{"compound": "boron nitride", "space_group": "F-43m", "system": "beryllium-vacancy pair (Be_{B}–Va_{N}), charge +1, spin 1/2, about C3v symmetry, nucleus: N with 4 B at 1.49 to 1.61 Å, 1.49 Å from the atom with the most spin, mean of 3 alike", "method": "DD-PBE0 on HSE06 geometries", "a_iso(¹⁴N) [MHz]": 0.00, "¹⁴N dipolar HFCC A_dip (A∥ = A_iso + 2A_dip) [MHz]": 1.17, "CQ(¹⁴N) [MHz]": -0.48, "spin density integrated over the atom's Voronoi cell [electrons]": 0.017}
{"compound": "w-aluminum nitride", "system": "sodium substitutional on aluminum, charge +2, spin 1, about C3v symmetry, nucleus: N with 3 Al at 1.89 to 1.92 Å and 1 Na at 2.21 Å, with the most spin, mean of 3 alike", "method": "DD-PBE0 on HSE06 geometries", "remark": "the ground state is unsure; may be spin-contaminated", "a_iso(¹⁴N) [MHz]": 9.55, "¹⁴N dipolar HFCC A_dip (A∥ = A_iso + 2A_dip) [MHz]": 18.1, "CQ(¹⁴N) [MHz]": 5.68, "spin density integrated over the atom's Voronoi cell [electrons]": 0.772}
{"compound": "beta-silicon nitride", "system": "boron-magnesium pair (B_{Si}–Mg_{Si}), charge 0, spin 1/2, about C1 symmetry, nucleus: N with 2 Si at 1.63 to 1.66 Å and 1 Mg at 1.95 Å, 2.63 Å from the atom with the most spin", "method": "DD-PBE0 on HSE06 geometries", "a_iso(¹⁴N) [MHz]": 4.74, "¹⁴N dipolar HFCC A_dip (A∥ = A_iso + 2A_dip) [MHz]": 2.44, "CQ(¹⁴N) [MHz]": 1.36, "spin density integrated over the atom's Voronoi cell [electrons]": 0.043}
{"compound": "wurtzite GaN", "space_group": "P63mc", "system": "Cd on Ga's site next to Fe on Ga's site, charge -1, spin 5/2, about Cs symmetry, nucleus: N with 1 Fe at 1.90 Å, 2 Ga at 1.90 Å and 1 Cd at 2.19 Å, 1.9 Å from the atom with the most spin", "method": "HSE06", "a_iso(¹⁴N) [MHz]": 6.13, "¹⁴N dipolar HFCC A_dip (A∥ = A_iso + 2A_dip) [MHz]": 0.81, "CQ(¹⁴N) [MHz]": 0.66, "ηQ": 0.57, "spin density integrated over the atom's Voronoi cell [electrons]": 0.220, "atomic s spin population ρs (PAW sphere) [electrons]": 0.012}
{"compound": "Si2N2O", "space_group": "Cmc21", "system": "Al on Si's site next to B on Si's site, charge 0, spin 1, about C1 symmetry, nucleus: N with 1 B at 1.66 Å and 2 Si at 1.81 to 1.82 Å, 2.64 Å from the atom with the most spin", "method": "DD-PBE0 on HSE06 geometries", "a_iso(¹⁴N) [MHz]": 17.3, "¹⁴N dipolar HFCC A_dip (A∥ = A_iso + 2A_dip) [MHz]": 19.7, "CQ(¹⁴N) [MHz]": 4.12, "spin density integrated over the atom's Voronoi cell [electrons]": 0.837}
{"compound": "magnesium oxide", "space_group": "Fm-3m", "system": "fluorine-nitrogen pair (F_{O}–N_{O}), charge +1, spin 1/2, about C2 symmetry, nucleus: N with 6 Mg at 2.10 to 2.17 Å, part of the defect and with the most spin", "method": "r²SCAN on HSE06 geometries", "remark": "in a test radical the isotropic part was over 25% off the all-electron value", "a_iso(¹⁴N) [MHz]": 33.5, "¹⁴N dipolar HFCC A_dip (A∥ = A_iso + 2A_dip) [MHz]": 35.3}
{"compound": "C-type yttrium oxide", "system": "nitrogen-vacancy pair (N_{O}–Va_{O}), charge 0, spin 1/2, about C1 symmetry, nucleus: N with 4 Y at 2.20 to 2.28 Å, part of the defect, 4.51 Å from the atom with the most spin", "method": "DD-PBE0 on HSE06 geometries", "a_iso(¹⁴N) [MHz]": 3.61, "¹⁴N dipolar HFCC A_dip (A∥ = A_iso + 2A_dip) [MHz]": 1.21, "CQ(¹⁴N) [MHz]": -0.62, "spin density integrated over the atom's Voronoi cell [electrons]": 0.031}